According to DFT-r2SCAN, Cr at the Σ11 (113)[1-10] symmetric tilt grain boundary in fcc Rh (one solute atom per 0.84 nm²) (remark: this method missed its lab check) has a minimum segregation energy over all sites, relative to a substitutional site in bulk Rh (negative if bound) of -0.02 eV.
At the DFT-r2SCAN level, interfacial Cu at coincident Rh(111)/TiN(001) (one solute atom per 1.00 nm², matched at 16:11 surface cells, rotated by 4.3°, TiN strained by 2.4% and -0.8%) (remark: not checked against measurements; an idealized interface, with no sites tried inside the TiN) shows a minimum segregation energy over all sites, relative to a substitutional site in bulk Rh (negative if bound) of -0.25 eV.